First-principles data

SevenNet-l3i5 (machine-learned potential) run on monoclinic Ni3PdPt4Pb4 (Cm, #8) finished: Hill-averaged shear modulus G_H = 29.14 GPa, VRH Young's modulus = 81.07 GPa, Poisson's ratio (Voigt–Reuss–Hill average) = 0.391, polycrystalline longitudinal sound velocity = 3.378 km s⁻¹, transverse sound velocity v_t of the polycrystalline aggregate = 1.430 km s⁻¹, θ_D from elastic constants = 182.4 K